When Ag1 As1 Se2 (rocksalt (B1), Fm-3m) is measured, the band gap is 0.9 eV. TASK predicts that Ag1 As1 Se2 (space group R-3m) (structure relaxed at the r²SCAN level) has a calculated Eg^dir of 1.22 eV.